We ran rev-vdW-DF2 on monoclinic PtNbSe₂Te₂ (P2/m) and found that its density of states N(E) averaged over approximately E_F ± 0.2 eV is 0.708 states/eV per atom.
We ran GGA-PBE on SrZrO3 (Amm2) and found that its crystallographic density D_x is 5.152 g/cc, its average nearest-neighbor distance ⟨d_NN⟩ is 2.175 Å, its a is 4.167 Å, its b lattice parameter is 5.893 Å, its c is 5.954 Å and its minimum distance from Zr to any other atom is 2.047 Å. As measured, SrZrO3 (Pnma) has a density of 5.48 g/cm³.